## tetragonal Hf2IrAu in #123
DFT (r2SCAN) results
states at the Fermi level: 0.70 per eV per atom

## SrLaIr4 in F-43m
DFT (r2SCAN) results
reflectance (450 nm): 59 %
reflectance (550 nm): 72 %
reflectance (633 nm): 69 %
reflectance (650 nm): 69 %

## Pd5GeSb in P4/mmm
DFT (r2SCAN) results
electrons per atom (filled shells, Pd 4d): 9.3
band centre from the Fermi level (filled shells, Pd 4d): -3.28 eV
electrons per atom (filled shells, Ge 4s): 1.4
band centre from the Fermi level (filled shells, Ge 4s): -9.82 eV
electrons per atom (filled shells, Ge 4p): 2.8
band centre from the Fermi level (filled shells, Ge 4p): -4.22 eV

## C15H12N6OPbS2 in P-1
r2SCAN+rVV10 results
hole mass (at 6° from [01−1]): 5.0 m_e
hole mass (at 6° from the normal to the bc plane): 30 m_e

## rhombohedral NaZnSc(SO4)3 in #161
r2SCAN+SOC results
valence spin splitting: 0.00 meV
conduction spin splitting: 0.00 meV

## tetragonal La4IrAg3 in #123
DFT (r2SCAN) results
electrons per atom (filled shells, Ag 4d): 9.7
band centre from the Fermi level (filled shells, Ag 4d): -5.09 eV

## Rb4PdP2Se8 in P-1
r2SCAN+rVV10 results
electron mass (at 8° from the normal to the bc plane): 0.75 m_e
electron mass (at 10° from c): 2.9 m_e
electron mass (at 7° from the normal to the ac plane): 7.0 m_e

## orthorhombic KYMnS3 in #63
r2SCAN+rVV10 results
field gradient Vzz (Mn): -3.66 ×10²¹ V/m²
field gradient's asymmetry (Mn): 0.15
quadrupole coupling size (Mn): 29.2 MHz
highest NQR line (Mn): 8.73 MHz